When the reaction Al(CH3)Cl2* → AlCl2* + CH3* on Mo(110) is calculated with harmonic transition-state theory on optB88-vdW//rev-vdW-DF2 (remark: the same calculation in rev-vdW-DF2 missed its lab check on barriers; no saddle, as the path falls straight to the products; a reactant or product has no intact minimum; further bonds break past the saddle), the log₁₀(k_−1/s⁻¹), reverse step, per site with θ = 1 for each reacting adsorbate, T = 300 °C is 8.1.